Computed values

Ca2Ir2S5O in Amm2 was studied in DFT-PBE, where its mean S–neighbor distance (2 nearest neighbors) equals 2.394 Å.

Ga<sub>4</sub>S<sub>5</sub>Se in P1 was studied in DFT-PBE, where its mean S–neighbor distance (2 nearest neighbors) equals 2.341 Å.

GeSSe in Ima2 was studied in PBE+D3(BJ), where its mean S–neighbor distance (2 nearest neighbors) equals 2.254 Å.